Calculated properties

a-InGaO (In:Ga = 1:5), Ga atom (neighbours O at 1.78, 1.91 and 1.92 Å; H at 1.59 Å; nearest metal Ga at 2.97 Å; 1.59 Å from the defect) at an O vacancy holding one H (charge +1; as H on metal; the missing O was bonded to 4 Ga; nearest metals Ga at 1.9 Å, Ga at 2.2 Å, Ga at 2.3 Å, Ga at 2.5 Å and Ga at 3.3 Å) by r2SCAN ΔSCF (remark: not checked against measurements; a learned potential made the glass; without the cell's charged background, about 0.2 eV higher per unit of positive charge) -> ΔE_B(Ga 2p) with respect to the pristine-film Ga average -0.11 eV
SiO2 on (1-100)-oriented GaN, Ga atom (bonded to 3 N at 1.87 to 1.89 Å; 0.0 Å from the defect's centre; 1.0 Å into the GaN from the interface) at a Ga dangling bond (backed by three N) (charge +1; 1.0 Å into the GaN from the interface) in a stack by r2SCAN ΔSCF on HSE06 geometries (remark: atoms' shifts narrowly missed their lab check; one small model of the interface) -> defect-induced shift in the Ga 2p binding energy of the same atom 1.91 eV
a-GaZnO (Ga:Zn = 5:1), Ga atom (with a share of the trapped electrons; neighbours O at 1.91, 2.09, 2.18 and 2.27 Å; nearest metal Zn at 2.58 Å; 1.52 Å from the defect) at an O vacancy with one H 2.4 Å away (charge -1; as H on metal; the missing O was bonded to 2 Ga and 1 Zn; the metals nearest to the vacant site are Ga at 1.5 Å, Zn at 1.7 Å, Ga at 2.1 Å, Ga at 2.6 Å and Ga at 2.9 Å) by r2SCAN ΔSCF (remark: not checked against measurements; a learned potential made the glass; metals trap two of the electrons; without the cell's charged background, about 0.2 eV higher per unit of positive charge) -> ΔE_B(Ga 2p) with respect to the pristine-film Ga average -0.43 eV
amorphous In-Ga-Zn oxide (In:Ga:Zn = 2:3:1), Ga atom (neighbours O at 1.79, 1.81 and 1.90 Å; H at 1.69 Å; nearest metal Ga at 3.11 Å; 1.69 Å from the defect) at an O vacancy holding two H (charge +2; as one H on metal and a hydroxyl; the missing O was bonded to 2 In and 1 Ga; nearest metals Ga at 1.8 Å, In at 2.1 Å, In at 2.5 Å, Ga at 2.9 Å and Zn at 3.1 Å) by HSE06 ΔSCF on r2SCAN geometries (remark: not checked against measurements; a learned potential made the glass; without the cell's charged background, about 0.2 eV higher per unit of positive charge) -> ΔE_B(Ga 2p) with respect to the pristine-film Ga average 0.59 eV
amorphous In-Ga-Zn-O (In:Ga:Zn = 1:2:1), Ga atom (neighbours O at 1.82, 1.87, 1.99, 2.01 and 2.03 Å; nearest metal In at 3.12 Å; 2.8 Å from the defect) at interstitial H (charge +1; as a hydroxyl; nearest metals Zn at 2.3 Å, In at 2.4 Å, Ga at 2.6 Å, In at 2.6 Å and Ga at 2.8 Å) by HSE06 ΔSCF on r2SCAN geometries (remark: not checked against measurements; a learned potential made the glass; without the cell's charged background, about 0.2 eV higher per unit of positive charge) -> ΔE_B(Ga 2p) with respect to the pristine-film Ga average 0.11 eV
amorphous In-Ga-Zn-O (In:Ga:Zn = 1:4:1), Ga atom (neighbours O at 1.82, 1.85, 1.88 and 1.88 Å; nearest metal Zn at 2.81 Å), sample 6, generated by quenching, no defect introduced by HSE06 ΔSCF on r2SCAN geometries (remark: not checked against measurements; a learned potential made the glass) -> ΔE_B(Ga 2p) with respect to the pristine-film Ga average -0.16 eV
a-GaZnO (Ga:Zn = 2:1), Ga atom (neighbours O at 1.83, 1.84 and 1.87 Å; H at 1.59 Å; nearest metal Ga at 2.90 Å; 1.59 Å from the defect) at an O vacancy holding one H (charge +1; as H on metal; the missing O was bonded to 2 Ga and 1 Zn; nearest metals Ga at 1.7 Å, Zn at 2.0 Å, Ga at 2.5 Å, Zn at 2.9 Å and Ga at 3.1 Å) by r2SCAN ΔSCF (remark: not checked against measurements; a learned potential made the glass; includes a lasting rearrangement of the glass; without the cell's charged background, about 0.2 eV higher per unit of positive charge) -> ΔE_B(Ga 2p) with respect to the pristine-film Ga average -0.17 eV
amorphous In-Ga-Zn-O (In:Ga:Zn = 1:3:6), Ga atom (neighbours O at 1.79, 1.90, 1.91 and 1.94 Å; nearest metal Ga at 2.81 Å; 2.4 Å from the defect) at an O vacancy (charge +2; the missing O was bonded to 1 Ga and 2 Zn; nearest metals Zn at 1.8 Å, Ga at 2.4 Å, Zn at 2.5 Å, Zn at 2.7 Å and Ga at 2.8 Å) by r2SCAN ΔSCF (remark: not checked against measurements; a learned potential made the glass; includes a lasting rearrangement of the glass; without the cell's charged background, about 0.2 eV higher per unit of positive charge) -> ΔE_B(Ga 2p) with respect to the pristine-film Ga average 0.68 eV
aluminium nitride (AlN), Ga–Si defect pair (Ga(Al)–Si(Al)), charge -1, atom: Ga with 4 N at 2.08 to 2.62 Å, part of the defect by r2SCAN ΔSCF (remark: such values missed their lab check, which had only other elements) -> Ga 2p XPS chemical shift vs. Ga on the Al site (q = 0) -1.48 eV, Ga 2p initial-state CLS vs. Ga_Al (q = 0) -1.13 eV, core-hole screening contribution to the Ga 2p binding-energy shift with respect to substitutional Ga_Al with charge 0 -0.35 eV
a-InGaO (In:Ga = 2:1), Ga atom (neighbours O at 1.85, 1.89 and 1.94 Å; H at 1.58 Å; nearest metal In at 3.22 Å; 1.58 Å from the defect) at an O vacancy holding one H (charge +1; as H on metal; the missing O was bonded to 1 In and 2 Ga; nearest metals Ga at 1.9 Å, Ga at 2.5 Å, In at 2.6 Å, In at 2.9 Å and Ga at 3.6 Å) by HSE06 ΔSCF on r2SCAN geometries (remark: not checked against measurements; a learned potential made the glass; without the cell's charged background, about 0.2 eV higher per unit of positive charge) -> ΔE_B(Ga 2p) with respect to the pristine-film Ga average 0.12 eV
β-gallium sesquioxide, Ti–O defect pair (Ti(Ga)–O(i)), charge -1, on the Ga site with 6 O at 1.94 to 2.07 Å, atom: Ga with 5 O at 1.89 to 1.93 Å, 1.9 Å from the defect by HSE06 ΔSCF on r2SCAN geometries (remark: such values missed their lab check, which had only other elements) -> Ga 2p XPS chemical shift vs. the equivalent site in the defect-free crystal -0.89 eV, Ga 2p XPS chemical shift vs. the mean of all gallium sites in the defect-free crystal -0.84 eV
amorphous Al2O3 on β-Ga2O3(-201), Ga atom (bonded to 5 O at 1.83 to 2.17 Å; 3.6 Å from the defect's centre; 0.2 Å into the β-Ga2O3 from the interface) at interstitial H (charge +1; 0.5 Å into the amorphous Al2O3 from the interface) in a stack by HSE06 ΔSCF (remark: atoms' shifts narrowly missed their lab check; one small model of the interface; the glass has partly ordered) -> core-level Ga 2p binding-energy shift relative to the mean line inside the β-Ga2O3 without the defect 0.57 eV
CuAu-I ordered In0.5Ga0.5As (P-4m2, no. 115), Be substitutional on Ga (Be(Ga)), In and Ga in alternate (001) planes (the real alloy is mostly random), charge -1, atom: Ga with 4 As at 2.47 to 2.49 Å, 4.1 Å from the defect by HSE06 ΔSCF on r2SCAN geometries (remark: such values missed their lab check, which had only other elements; one k-point can split like atoms by about 0.3 eV) -> Ga 2p core-electron binding energy shift (ΔCEBE) relative to the pristine lattice -0.25 eV
a-InGaO (In:Ga = 1:2), Ga atom (with a share of the trapped electrons; neighbours O at 1.85, 1.88 and 1.88 Å; nearest metal In at 2.54 Å; 2.83 Å from the defect) at an O vacancy holding one H (charge -1; as H on metal; the missing O was bonded to 3 In and 1 Ga; nearest metals Ga at 1.8 Å, In at 2.2 Å, In at 2.4 Å, In at 2.7 Å and Ga at 2.8 Å) by HSE06 ΔSCF on r2SCAN geometries (remark: not checked against measurements; a learned potential made the glass; metals trap two of the electrons, and in HSE06 such forms are almost never as stable as charge +1; includes a lasting rearrangement of the glass; without the cell's charged background, about 0.2 eV higher per unit of positive charge) -> ΔE_B(Ga 2p) with respect to the pristine-film Ga average -0.70 eV
coherently strained Al0.25Ga0.75N on GaN(0001), Ga atom (bonded to 4 N at 1.88 to 2.34 Å; 2.0 Å from the defect's centre; 0.9 Å into the GaN from the interface at the N face (000-1) of GaN) at interstitial H (charge +1; 2.8 Å into the GaN from the interface at the N face (000-1) of GaN) in a stack by PBEsol ΔSCF on HSE06 geometries (remark: atoms' shifts narrowly missed their lab check; one small model of the interface; the alloy is an ordered stand-in) -> Ga 2p XPS peak shift towards higher binding energy from the mean peak position inside defect-free GaN 1.01 eV, initial-state component of the Ga 2p binding-energy shift, referenced to the average peak position inside the pristine GaN 1.14 eV, total Ga 2p BE shift minus its initial-state part (ref. mean line inside defect-free GaN) -0.13 eV
Al2O3 on (0001)-oriented Al0.25Ga0.75N, Ga atom (bonded to 3 N at 1.97 to 2.02 Å; 1.9 Å from the defect's centre; 3.4 Å into the Al0.25Ga0.75N from the interface at the Ga face (0001) of Al0.25Ga0.75N) at an N vacancy (charge 0; spin moment 1 μB; 4.0 Å into the Al0.25Ga0.75N from the interface at the Ga face (0001) of Al0.25Ga0.75N) in a stack by r2SCAN ΔSCF on HSE06 geometries (remark: atoms' shifts narrowly missed their lab check; one small model of the interface; the glass has partly ordered; the mean of any spin-split line) -> defect-induced shift in the Ga 2p binding energy of the same atom -0.41 eV
amorphous In-Ga-Zn-O (In:Ga:Zn = 3:2:1), Ga atom (neighbours O at 1.87, 1.88, 1.90, 1.91 and 2.15 Å; nearest metal Zn at 3.02 Å), sample 6, generated by quenching, no defect introduced by LAK ΔSCF on r2SCAN geometries (remark: not checked against measurements; a learned potential made the glass) -> ΔE_B(Ga 2p) with respect to the pristine-film Ga average -0.11 eV
gallium mononitride (GaN), Ir interstitial (Ir(i)), charge +3, atom: Ga with 4 N at 1.81 to 2.10 Å and 1 Ir at 2.33 Å, 2.3 Å from the defect by HSE06 ΔSCF on r2SCAN geometries (remark: such values missed their lab check, which had only other elements) -> Ga 2p core-electron binding energy shift (ΔCEBE) relative to the pristine lattice 2.08 eV